Calculated properties

bare W(110), reaction [C6H6N]* + HfCpCl3 → Cl* + [C6H6N]Hf(C5H5)Cl2* (HfCpCl3 = trichloro(cyclopentadienyl)hafnium) at a full inhibitor layer of aniline (bound by aniline → C6H6N* + ½ H2; 2.7 per nm²), 1.48 nm² cell, gas at 10 Pa by transition-state theory on r2SCAN+rVV10 (remark: not checked against measurements; an unconfirmed saddle; the product can fall back, so it assumes a further step that takes 1 s; with estimated vibrations) → log10 of the net turnover frequency in s⁻¹ at 150 °C, neglecting competing reactions -4.2, log10 of the net turnover frequency in s⁻¹ at 250 °C, neglecting competing reactions -6.3, log10 of the net turnover frequency in s⁻¹ at 350 °C, neglecting competing reactions -7.6
bare TiN(100), reaction LaCp3 → La(C5H5)2* + C5H5* (LaCp3 = tris(cyclopentadienyl)lanthanum) at a full inhibitor layer of aniline (bound by aniline → C6H6N* + ½ H2; 4.5 per nm²), 1.78 nm² cell, gas at 10 Pa by transition-state theory on optB88-vdW//r2SCAN+rVV10 (remark: not checked against measurements; a surface atom is drawn up, over an unknown barrier; from a constrained structure, not a true saddle; its electronic state is in doubt; the final products' energy is unknown; with estimated vibrations) → log10 of the net turnover frequency in s⁻¹ at 150 °C, neglecting competing reactions -83.4, log10 of the net turnover frequency in s⁻¹ at 250 °C, neglecting competing reactions -67.7, log10 of the net turnover frequency in s⁻¹ at 350 °C, neglecting competing reactions -57.0
aminated (001) surface of monoclinic HfO2 with bridging NH2 and OH densities of 3.8 and 3.8 nm⁻², respectively, reaction N-H* + Hf(NMe2)4 → N-Hf(NMe2)3* + HNMe2 (Hf(NMe2)4 = tetrakis(dimethylamido)hafnium), 1.06 nm² periodic slab, gas held at 10 Pa by transition-state theory on ωB97M-V//r2SCAN+rVV10 (remark: r2SCAN+rVV10 missed its lab check on sticking probabilities; crowded by its periodic images; the slab has a lower form; with estimated vibrations) → log10 of the net turnover frequency in s⁻¹ at 150 °C, neglecting competing reactions 4.1, log10 of the net turnover frequency in s⁻¹ at 250 °C, neglecting competing reactions 3.6, log10 of the net turnover frequency in s⁻¹ at 350 °C, neglecting competing reactions 2.2, log10 of the net turnover frequency in s⁻¹ at 450 °C, neglecting competing reactions 1.1
a-SiO2 (4.1 OH/nm²), reaction [C8H17O3P]H* + Hf(NMe2)4 → [C8H17O3P]Hf(NMe2)3* + HNMe2 (Hf(NMe2)4 = tetrakis(dimethylamido)hafnium) at a full inhibitor layer of octylphosphonic acid (bound by OctPO3H2 + OH* → PC8H18O3* + H2O; 4.1 per nm²), 1.45 nm² periodic slab, gas held at 10 Pa by transition-state theory on rev-vdW-DF2//r2SCAN+rVV10 (remark: not checked against measurements; a product has no bond to the surface, and might desorb; one patch of a glass that a learned potential made; other bonds change too; the slab has a lower form; with estimated vibrations) → log10 of the net turnover frequency in s⁻¹ at 150 °C, neglecting competing reactions -24.4, log10 of the net turnover frequency in s⁻¹ at 250 °C, neglecting competing reactions -20.8, log10 of the net turnover frequency in s⁻¹ at 350 °C, neglecting competing reactions -18.3